W3TiSi2C6 in P31m by MACE-MPA-0 (machine-learned potential) => bulk modulus 161 GPa
alpha-germanium telluride by DFT (PBEsol) => calculated smallest direct gap 0.477 eV
(11-20)-oriented NiAl2 surface in P-3m1, 11.1 Å film by DFT (LDA) => work function 4.3 eV
Ti6C5N in C2/m, substitutional sulfur impurity at the carbon site (site 1 of 3), 1 in 15 by DFT (PBE) (remark: doubtful: it includes the strain energy of another functional's geometry) => substitution energy 0.0 eV
Al5PAs4 in R3m, (11-20) surface, 8.0 Å film by DFT (PBEsol) => electron affinity 4.4 eV
(010)-oriented FeB-type YPt surface, 9.0 Å film by r²SCAN+rVV10 (remark: doubtful: it includes the strain energy of another functional's geometry) => surface energy 1.7 J/m2
BiSbTe3 in Cm, sheet, 1 layer by PBE+D3(BJ) => formation energy -0.1 eV/atom
ordered Ga0.6Al0.4As0.6Sb0.4 in I-4m2 by DFT (PBE) => volume 26 Å³/atom